DFT results

Compound	Space group	Case	Functional	Remark	Result
YIr₄Ga₆	I4̄2m, no. 121	(001) face, 4.6 Å thin film	r²SCAN+SOC	-	work function 4.82 eV
K₂MgGeS₄	C2, no. 5	(100) face, 7.1 Å thin film	rMS-RPBEl	-	CBM depth below vacuum 1.35 eV
ordered Sr₀.₇₅Ca₀.₂₅Se	Pm3̄m, no. 221	-	GGA-PBEsol	-	longitudinal sound velocity v_l (polycrystalline) 4.424 km/s; polycrystalline shear wave velocity 2.605 km/s; Debye temperature from elastic wave velocities 280.3 K
Sr₂PtZn	P2₁/m, no. 11	-	MACE-MPA-0 (machine-learned potential)	-	E_form -0.61 eV atom⁻¹
cubic ZrN	-	-	LDA	-	N(E) within ~0.4 eV of E_F 0.316 states/eV per atom
WSe2	-	Sc substituting for W in a sheet, 14.3% Sc	HSE	doubtful: the run may have ended in a false, metastable or unconverged electronic or spin state	theoretical largest energy gap near the Fermi level 0.630 eV; largest single-site spin moment (m_max) 0.250 μ_B
Ti₂Au₃	P4/nmm, no. 129	(100) face, 6.7 Å thin film	r²SCAN	-	N(E) within ~0.2 eV of E_F 0.641 states/eV per atom; spin polarization near the Fermi level 17.53 %; largest single-site spin moment (m_max) 1.254 μ_B
Te	Pm3̄m, no. 221	(001) face, 9.5 Å thin film	GGA-PBEsol	doubtful: the cells may differ in a second way, such as a distortion that only some of them made, so their differences needn't come from the stated change	surface energy per unit area 0.24 J/m²
Ba₈Zn₄N₄SbAs₂P	Cm, no. 8	-	PET-OMat-S (machine-learned potential)	-	E_form -0.73 eV atom⁻¹
MgYNi2Ga2	P-3m1	(11-20) surface, 8.3 Å film	SevenNet-l3i5 (machine-learned potential)	-	surface energy per unit area 0.95 J/m²
Ba₄In₂O	I4₁/amd, no. 141	(001) face, 22.8 Å thin film	HISS	-	theoretical energy gap 0.00 eV
CoCrO₄	Cmcm, no. 63	-	PBEsol+DMFT	-	largest paramagnetic-state d-shell local moment at long times 2.813 μ_B; largest instantaneous d-shell magnetic moment 2.855 μ_B
TiV2MoN4	P3m1	neutral Ti vacancy, 32-atom cell	r²SCAN	-	mean outward displacement of first-shell atoms from the defect site 0.049 Å; largest atomic shift in the host crystal 0.110 Å
TiPt2S5Se	P3m1	Sb substituting for Se, 1 in 4	rev-vdW-DF2	doubtful: it includes the strain energy of another functional's geometry	substitutional energy 1.62 eV
LiAlTe₂	I4̄2d, no. 122	(110) face, 11.2 Å thin film	PET-MAD-S 1.6+D3(BJ) (machine-learned potential)	-	surface energy per unit area 0.50 J/m²
MgPb₃Se₂Te₂	R3m, no. 160	Sb_Se (next to 3 Mg and 3 Pb), 1 out of 8	EV93	doubtful: the moment doesn't fit the electron count, so bands are partly filled on this k-mesh	net μ_spin per cell 0.824 μ_B; largest single-site spin moment (m_max) 0.132 μ_B
Ge₉Si₂C	P3m1, no. 156	Bi_Si (site 2 of 2), 1 out of 6	GGA-PBEsol	-	N(E) within ~0.4 eV of E_F 0.158 states/eV per atom
Nb3MnSe6	P6322	Sb substituting for Nb (site 2 of 2), 1 in 12	r²SCAN	-	substitutional energy 4.40 eV
TlGaS₂	I222, no. 23	-	MACE-MPA-0 (machine-learned potential)	-	volume 24.7 Å3/atom
K2TeI2Br2	Fmmm	-	GGA-PBEsol	-	volume 37.9 Å3/atom
Mn₆B₂Si	Immm, no. 71	neutral V_Si (10-fold site), vs. pure elements, 36 atoms/cell	MACE-MPA-0 (machine-learned potential)	-	formation energy E_f 1.89 eV
Ca₃Mg₃In₂Ga	P6̄2m, no. 189	-	HSE	doubtful	N(E) within ~0.2 eV of E_F 0.430 states/eV per atom
Bi₃Sb₃S₂Te₇	P1, no. 1	-	mTASK	-	electron effective mass 0.66 mₑ
Ta₈Pd	I4/mmm, no. 139	(100) face, 4.8 Å thin film	r²SCAN	-	work function 3.74 eV